At the DD-PBE0 on HSE06 geometries level, a vacancy of C next to interstitial H in 3C-SiC (space group F-43m) (3C polytype, charge 0, spin 1/2, about C2v symmetry) shows a total spin-up minus spin-down population of the C atoms of 0.27 electrons, a total spin-up minus spin-down population of the H atoms of 0.15 electrons and a total spin-up minus spin-down population of the Si atoms of 0.58 electrons.